Simulation summary

orthorhombic nickel germanide (Ni5Ge) in #65 by r2SCAN → interband contribution to ε_2 at 0.5 eV 87, interband contribution to ε_2 at 0.75 eV 73, interband contribution to ε_2 at 1 eV 53, interband contribution to ε_2 at 1.25 eV 42, interband contribution to ε_2 at 1.5 eV 31, interband contribution to ε_2 at 2 eV 22
triclinic TlInP2Se6 in #2 by r2SCAN+rVV10 shifted to the HSE06 gap → static refractive index n(0) 2.79, ε_∞ 7.77, refractive index at 589 nm 3.13, birefringence Δn at long wavelengths 0.366, birefringence (λ = 589 nm) 0.499, photon energy hν at the 1 per micron onset of direct absorption 2.45 eV
orthorhombic intermetallic Ba3Ga2Pb2 in #71 by r2SCAN → average interband ε₂ between 800 and 2500 nm 13
tetragonal magnesium protactinium oxide (MgPa4O10) in #87 by r2SCAN → bulk resistivity times mean free path along the axis where the product is largest 71.4 ×10⁻¹⁶ Ω m², current spin polarization 100 %
tetragonal thallium nickel chloride (Tl2NiCl5) in #123 by HSE06 → theoretical band gap 1.1 eV
monoclinic cesium silver plutonium telluride (Cs2Ag2PuTe4) in #12 by r2SCAN+rVV10 → heat of formation -1.0 eV/atom
tetragonal intermetallic Ca3Hg2 in #127 by r2SCAN → Ca 3d projected DOS at the Fermi level (states/eV per Ca atom) 0.61, Hg 5d projected DOS at the Fermi level (states/eV per Hg atom) 0.010
cubic intermetallic SrCaZn4 in #216 by r2SCAN → zinc 3d occupation number per atom 10, occupied Zn 3d band center relative to the Fermi level -7.25 eV